First-principles data

Task: estimate the GGA-PBEsol result for ordered CaZn0.25Hg0.75As in P1 (remark: doubtful: the gap is so narrow that the bands may be inverted).
Answer: electron effective mass m* 0.22 mₑ

Task: estimate the GGA-PBEsol result for Cu1 Ge1 P2 in I-42d.
Answer: elastic stiffness coefficient c33 125.3 GPa, elastic stiffness coefficient c44 29.94 GPa and isotropic Poisson ratio (VRH) 0.402

Q: What does GGA-PBEsol give for Ag1 B1 Ti1 in Cmcm ((100) in-plane biaxial strain of -2.4%)?
A: The theoretical bandgap is 0.00 eV.

Q: What does HISS+SOC give for N1 W2 in R-3m (under 8 GPa)?
A: The minimum optical phonon frequency ω_min at the Γ point (imaginary modes negative) is 102.2 1/cm.